When the Cl_O defect in a-In-Ga-Zn-O with a cation ratio of In:Ga:Zn = 1:4:1 (at the oxygen site bound to gallium at 1.83 and 1.87 Å and to indium at 2.25 Å before defect formation) is calculated with HSE06 (relaxed in HSE06) (remark: a learned potential made the glass; not checked against measurements; one site in one model), the Fermi level, counted upwards from the conduction band minimum, at which the ion takes two electrons and parts into a neutral O vacancy and a distant ion (charge +1) is 0.06 eV. We ran DD-PBE0 on the O-site Cl dopant in a-InGaZnO4 (270 K/ps quench) (O site with bonds of 1.83 Å to Ga, 2.02 Å to Zn, and 2.14 and 2.21 Å to In before substitution) (remark: a learned potential made the glass; not checked against measurements; one site in one model) and found that its Fermi level, counted upwards from the conduction band minimum, at which the ion takes two electrons and parts into a neutral O vacancy and a distant ion (charge +1) is -0.73 eV. When F on O's site in amorphous In2O3 (at an O site originally bonded to In at 2.07 Å, In at 2.08 Å, In at 2.14 Å) is calculated with HSE06 (relaxed in HSE06) (remark: a learned potential made the glass; not checked against measurements; one site in one model), the Fermi level, counted upwards from the conduction band minimum, at which the ion takes two electrons and parts into a neutral O vacancy and a distant ion (charge +1) is 0.89 eV. We ran HSE06 (relaxed in HSE06) on the F_O defect in a-In-Ga-Zn-O with a cation ratio of In:Ga:Zn = 1:2:1 (O site, d(O–Ga) = 1.95, 1.98 Å, d(O–Zn) = 2.03 Å and d(O–In) = 2.16 Å in the defect-free cell) (remark: a learned potential made the glass; not checked against measurements; one site in one model) and found that its Fermi level, counted upwards from the conduction band minimum, at which the ion takes two electrons and parts into a neutral O vacancy and a distant ion (charge +1) is 0.62 eV. We ran HSE06 (relaxed in HSE06) on the F_O defect in a-In-Ga-Zn-O with a cation ratio of In:Ga:Zn = 1:3:2 (at the oxygen site bound to gallium at 1.84 and 1.85 Å and to zinc at 1.99 Å before defect formation) (remark: a learned potential made the glass; not checked against measurements; one site in one model; it settled at another place or with other bonds) and found that its Fermi level, counted upwards from the conduction band minimum, at which the ion takes two electrons and parts into a neutral O vacancy and a distant ion (charge +1) is 0.29 eV. We ran HSE06 (relaxed in HSE06) on F on O's site in amorphous In-Ga-Zn oxide (In:Ga:Zn = 5:1:6) (at an O site originally bonded to In at 2.03 Å, Zn at 2.05 Å, In at 2.09 Å, Zn at 2.44 Å) (remark: a learned potential made the glass; not checked against measurements; one site in one model) and found that its Fermi level, counted upwards from the conduction band minimum, at which the ion takes two electrons and parts into a neutral O vacancy and a distant ion (charge +1) is 0.34 eV. When the F_O defect in a-In-Ga-Zn-O with a cation ratio of In:Ga:Zn = 10:1:1 (where the host O had one 2.03 Å bond to Zn and three bonds to In of 2.13, 2.16 and 2.37 Å) is calculated with DD-PBE0 (remark: a learned potential made the glass; not checked against measurements; one site in one model; includes a lasting rearrangement of the glass), the Fermi level, counted upwards from the conduction band minimum, at which the ion takes two electrons and parts into a neutral O vacancy and a distant ion (charge +1) is 0.34 eV. When substitutional F on the O site in amorphous Ga-Zn-O (Ga:Zn = 1:5) (where the host O had one 1.87 Å bond to Ga and three bonds to Zn of 2.02, 2.03 and 2.12 Å) is calculated with HISS (remark: a learned potential made the glass; not checked against measurements; one site in one model; includes a lasting rearrangement of the glass), the Fermi level, counted upwards from the conduction band minimum, at which the ion takes two electrons and parts into a neutral O vacancy and a distant ion (charge +1) is 0.38 eV.